DFT results

GaAu₂Mn(110) in Fm3̄m, no. 225, 8.9 Å thick film by DFT-HSE06 => density of states within about 0.2 eV of the Fermi level 0.291 states/eV per atom, spin polarisation near the Fermi level -25.90 %, largest spin moment on one atom 4.565 μB
BiRh₆Mg₅ in C2/m, no. 12, neutral antisite Mg on the Rh sublattice (8-fold site), calculated in a cell of 36 atoms by DFT (LDA) => density of states within about 0.4 eV of the Fermi level 0.305 states/eV per atom
Mg7PTe8 in Cm, far pair by DFT (LDA) => interaction energy of the pair (negative for attraction) -0.426 eV
BaSi2 in P4332, neutral Si interstitial, 24-atom cell, Si-rich by DFT-r2SCAN => formation energy 2.54 eV
stibnite (diantimony trisulfide), Se-on-S substitution (3-fold site), 1/24 substitution by HSE06+D3(BJ) (remark: doubtful: it includes the strain energy of another functional's geometry) => substitution energy 0.19 eV
MoNb₂Zr₃N₆ in P6̄m2, no. 187, W-on-Nb substitution, 1/8 substitution by BEEF-vdW (remark: doubtful: it includes the strain energy of another functional's geometry) => substitution energy 2.11 eV
Fe4RhPt in P2/m by mBEEF => density of states within about 0.4 eV of the Fermi level 0.683 states/eV per atom, spin polarisation near the Fermi level -62.50 %, largest spin moment on one atom 3.037 μB
CuSc₄YS₈ in R3m, no. 160, neutral vacancy on the S sublattice (next to 4 Sc), calculated in a cell of 28 atoms by DFT-HSE06 => theoretical widest gap near the Fermi level 1.243 eV, theoretical gap between filled and empty levels 0.749 eV
MnAsS₄ in C2/m, no. 12, free-standing 2D crystal, 1L by r2SCAN+rVV10 => magnetic moment 0.39 μB/atom
barium metagermanate(100) in P2₁2₁2₁, no. 19, 4.6 Å thick film by DFT-r2SCAN => ionization potential 5.95 eV
Ga₄In₄SiP₅Sb₂ in P3m1, no. 156, pair in the far arrangement by DFT-PBEsol (remark: doubtful) => interaction energy of the pair (negative for attraction) -0.464 eV
Fe4Ni3 in R3m, (11-20) surface, 4.9 Å film by DFT-r2SCAN => surface energy 2.34 J/m2